Simulation summary

Calculations on Nb in place of one Rh atom 1.2 Å below the Rh(110) surface with rev-vdW-DF2 (remark: this method missed its lab check on pure metals) yield a substitution energy E_sub (Nb on the Rh site, elemental solid reference states) of -2.15 eV and an impurity segregation energy, E(this site) − E(same site type 5.2 Å deep) of -0.26 eV.